Calculated properties

Hf$_2$GaC (R$\bar{3}$m, No. 166) by PBEsol => lowest optical-branch frequency at the BZ center (negative for an imaginary mode) 117.9 1/cm
PtTa$_2$S$_4$Se$_2$ (C2/m, No. 12) by rVV10 => lowest optical-branch frequency at the BZ center (negative for an imaginary mode) 53.93 1/cm
Sc$_2$CrH$_6$ (Fm$\bar{3}$m, No. 225) by PBEsol => lowest optical-branch frequency at the BZ center (negative for an imaginary mode) 227.5 1/cm
Cd$_2$SnSiP$_4$ (I$\bar{4}$, No. 82) by SevenNet-l3i5 (machine-learned potential) => lowest optical-branch frequency at the BZ center (negative for an imaginary mode) 61.33 1/cm
In$_3$AsS$_3$ (Cm, No. 8) by PET-OMat-S (machine-learned potential) => lowest optical-branch frequency at the BZ center (negative for an imaginary mode) 29.38 1/cm
SnPtGe (F$\bar{4}$3m, No. 216) by optB88-vdW => lowest optical-branch frequency at the BZ center (negative for an imaginary mode) 121.2 1/cm
Cd4HgS4Se (Imm2) by PBEsol => lowest optical-branch frequency at the BZ center (negative for an imaginary mode) 23.77 1/cm
La2GeS5 (Pbam) by SevenNet-l3i5 (machine-learned potential) => lowest optical-branch frequency at the BZ center (negative for an imaginary mode) -34.11 1/cm
Sc$_2$Pd$_4$ZnIn (R$\bar{3}$m, No. 166) by PBEsol => lowest optical-branch frequency at the BZ center (negative for an imaginary mode) 62.74 1/cm
Mg2HgZn2Se5 (R3m) by PET-OMat-S (machine-learned potential) => lowest optical-branch frequency at the BZ center (negative for an imaginary mode) 22.57 1/cm
HfTi$_2$V$_2$N$_5$ (I4/mmm, No. 139) by PBEsol => lowest optical-branch frequency at the BZ center (negative for an imaginary mode) 101.3 1/cm
SrCaInN (Cmcm) by PET-MAD-S 1.6 (machine-learned potential) => lowest optical-branch frequency at the BZ center (negative for an imaginary mode) 46.05 1/cm
CdZnGe$_2$O$_6$ (C2/c, No. 15) by PBEsol => lowest optical-branch frequency at the BZ center (negative for an imaginary mode) 63.41 1/cm, one-third of the trace of the high-frequency dielectric tensor 3.824, zero-frequency electronic refractive index (directional average) 1.956
FeIr$_2$Pd (R3m, No. 160) by r2SCAN (remark: doubtful) => lowest optical-branch frequency at the BZ center (negative for an imaginary mode) 65.28 1/cm
CoPtNi$_2$ (I4/mmm, No. 139) by PBEsol => lowest optical-branch frequency at the BZ center (negative for an imaginary mode) 169.0 1/cm
SrInN (P4/nmm, No. 129) by PET-MAD-S 1.6 (machine-learned potential) => lowest optical-branch frequency at the BZ center (negative for an imaginary mode) 85.07 1/cm